Computed values

Cu2GaS4Ti in #82, at the lattice parameters of Cu2GaAlS4 by WC -> average DOS within approximately ±0.2 eV of the Fermi level 0.355 states/eV per atom, spin polarization ratio near the Fermi energy 98.74 %, maximum atom-resolved spin moment 0.852 Bohr magnetons
Co2Ge3Pt5Si5 in #160 by GAM -> enthalpy of formation 0.0 eV per atom
α-PbO2-type SnO2 in Pbcn, -1.2% uniaxial strain along [001] by r2SCAN -> strong optical absorption onset E_onset at 10 μm⁻¹ 4.154 eV, R at 589 nm 12.49 %, n at 589 nm 2.093, Im(ñ) at 589 nm 0.006, n at 193 nm 2.256, Im(ñ) at 193 nm 0.547 [observed: unstrained SnO2 (rutile, P42/mnm): refractive index = 2 (approximate)]
mercurous azide (HgN3) in #14, under 2 GPa by rev-vdW-DF2 -> cell volume per atom 15 Å³ per atom